Calculated properties

Q: What does GGA-PBE give for Mn$_2$AlAgO$_6$ (space group P4/mmm, no. 123)?
A: The ΔH$_f$ is -1.13 eV/atom.

Task: estimate the GGA-PBE result for Zn$_4$Hg$_4$S$_3$Te$_5$ (space group P3m1, no. 156) (remark: doubtful: it includes the strain energy of another functional's geometry).
Answer: ΔH$_f$ -0.30 eV/atom

Q: What does LDA give for Nb$_2$RbO$_6$ (space group Fd$\bar{3}$m, no. 227)?
A: The ΔH$_f$ is -2.64 eV/atom.

Q: What does TPSS give for Sn$_3$Si (space group R3m, no. 160)?
A: The ΔH$_f$ is 0.12 eV/atom.

In experiments on CaSeO4 (phase not stated), the formation enthalpy is -265.25 kcal/mol (298 K).
Task: estimate the LDA result for CaSeO$_4$ (space group P6$_2$22, no. 180).
Answer: ΔH$_f$ -1.76 eV/atom

Task: estimate the LAK result for MgZn2S2Se (space group P3m1).
Answer: ΔH$_f$ -1.23 eV/atom

Q: What does MACE-MPA-0 (machine-learned potential) give for AlBP$_2$ (space group P3m1, no. 156) (remark: doubtful: it includes the strain energy of another functional's geometry)?
A: The ΔH$_f$ is -0.03 eV/atom.

Q: What does MACE-MPA-0 (machine-learned potential) give for monoclinic In2GaAlN4 (space group Pm)?
A: The ΔH$_f$ is -0.40 eV/atom.

Task: estimate the LDA result for W$_3$NbSe$_8$ (space group P$\bar{6}$m2, no. 187) (remark: doubtful: it includes the strain energy of another functional's geometry).
Answer: ΔH$_f$ -0.65 eV/atom

Q: What does PW91 give for NbSi$_3$C$_4$ (space group P3m1, no. 156)?
A: The ΔH$_f$ is -0.14 eV/atom.

Q: What does LDA give for ZrHf$_3$N$_2$ (space group Cc, no. 9) (remark: doubtful: it includes the strain energy of another functional's geometry)?
A: The ΔH$_f$ is -1.66 eV/atom.

Task: estimate the r²SCAN result for Ti2NbN3 (space group C2/m) (C2/m order with 50% unlike pairs).
Answer: ΔH$_f$ -1.67 eV/atom

Q: What does r2SCAN+rVV10 give for MoWSe$_3$Te (space group P3m1, no. 156) (remark: doubtful: it includes the strain energy of another functional's geometry)?
A: The ΔH$_f$ is -0.53 eV/atom.

Task: estimate the GGA-PBE result for AuLiSe$_2$ (space group C2/c, no. 15).
Answer: ΔH$_f$ -0.42 eV/atom

Task: estimate the PET-MAD-S 1.6 (machine-learned potential) result for SnSrNa$_2$S$_4$ (space group I$\bar{4}$2m, no. 121).
Answer: ΔH$_f$ -1.37 eV/atom

Task: estimate the revPBE result for ZnGeN$_2$ (space group Ima2, no. 46).
Answer: ΔH$_f$ 0.36 eV/atom